Simulation summary

| Crystal | System | Functional | Remark | Ground-state QTAIM charge of Ni [e] | Bader charge on core-ionised Ni, counting the hole's positive charge [e] |
|---|---|---|---|---|---|
| clean NiAl(110) slab | surface Ni atom (bonded to 6 Al and 3 Ni, and to C of the adsorbate; level with the adsorbate-free surface's top heavy atom) beside intact adsorbed acetone, at a coverage of 1.08/nm² | r2SCAN on r2SCAN+rVV10 geometries | - | -1.17 | -0.62 |
| bare NiSi(010), in the setting Pnma, whose b is the shortest axis | surface Ni atom (bonded to 5 Si, and to Al of the adsorbate; 0.1 Å below the adsorbate-free surface's top heavy atom) beside reacted AlEt3 (split into C4H10Al (on Ni) and C2H5 (on Si)), coverage 0.89 per nm² | r2SCAN on r2SCAN+rVV10 geometries | the thin slab distorts; the surface is metastable, as it has a lower form; other products may be lower | -0.61 | -0.18 |